DFT results

HSE06 predicts that monoclinic CdZnHg₄Se₄Te₂ (Cm) (at 4 GPa) has a calculated minimum direct band gap of 0.609 eV.
LAK gives hexagonal NaCaAt₃ (P6₃/mmc) (at 1 GPa) a calculated minimum direct band gap of 1.891 eV.
rVV10 gives hexagonal SnMgSe₂ (P6₃mc) (+1.6% uniaxial strain along [1-100], other dimensions held) a wavenumber of the lowest-lying optical phonon at the Brillouin zone centre (negative if imaginary) of 18.77 cm-1.
MS0 predicts that Ca2CuO3 (Immm) (-1% biaxial strain in the (100) plane) has a N(E) within ~0.2 eV of EF of 0.112 states/eV per atom.
MS0 gives monoclinic CsRbAl₂S₄ (C2) (-2% uniaxial strain along [010]) a volume per atom of 30 Å³ per atom.
vdW-DF3-opt2 gives pyrite-type ruthenium(IV) oxide a N(E) within ~0.4 eV of EF of 0.565 states/eV per atom.
HSE06 gives tetragonal Mg₂Ni (I4/mcm) (remark: doubtful) a N(E) within ~0.2 eV of EF of 0.221 states/eV per atom.
r2SCAN gives In3GaP2Sb2 (R3m) a heat of formation of -0.3 eV per atom.
r2SCAN+rVV10 gives Pb4CdSe2Te3 (R3m) a CBM effective mass of 0.19 m₀.
MS1 predicts that monoclinic Cu₂In₂SSe₃ (C2) has a volume per atom of 24 Å³ per atom.
HISS predicts that CuAgZn2 (Fm-3m) has a calculated band gap Eg of 0.0 eV.
r2SCAN predicts that orthorhombic Ag₂GeTe₂S (Cmc2₁) (at 1 GPa) has a longest Ge–X distance (X = first-shell neighbor) of 2.537 Å and a ΔV/V0 of -2.070 %.